First-principles data

PtCoOSe (R3m) by GGA-PBE → average Fermi velocity 3.144 10⁵ m/s
LuIn$_{3}$ (Pm$\bar{3}$m) by GGA-PBE (remark: doubtful) → average Fermi velocity 7.004 10⁵ m/s
CsCl-type CoAl by r²SCAN (remark: doubtful) → average Fermi velocity 2.960 10⁵ m/s
HfTiSi$_{2}$ (R$\bar{3}$m) by r²SCAN → average Fermi velocity 4.571 10⁵ m/s
TiTe2 (R3m) by PBE+SOC → average Fermi velocity 2.390 10⁵ m/s
InGaNSb (R3m) by GGA-PBEsol (remark: doubtful) → average Fermi velocity 4.103 10⁵ m/s
TiNbRu$_{2}$ (Fm$\bar{3}$m) by GGA-PBE → average Fermi velocity 3.255 10⁵ m/s
CoAgCu$_{2}$ (P4/mmm) by GGA-PBE (remark: doubtful) → average Fermi velocity 3.196 10⁵ m/s